Simulation summary

Mo(NH₂)I₃ on β-Mo₂N(001) with both Mo and N atoms in the terminating layer was studied in rev-vdW-DF2 (remark: this method missed its lab check; the program warned about an electronic state; close to its periodic image, so may depend on the cell's size; some starts fell apart, so it may be short-lived), where its formation energy taking Mo(s), HI(g), NH₃(g) and H₂(g) as the reference states equals -6.76 eV.

Within DFT-r2SCAN, a N₂ molecule at an interstitial site in amorphous InGaZnO with an In:Ga:Zn ratio of 3:1:1 (at a site beside a void where it rests at charge 0 as an N2 molecule, with N bonded to no metal, and N bonded to no metal, Fermi level at the conduction band minimum, against N2 gas) (remark: a learned potential made the glass; not checked against measurements; without dispersion; one site in one model) is found to have a formation energy of the defect in the 0 charge state of 1.15 eV.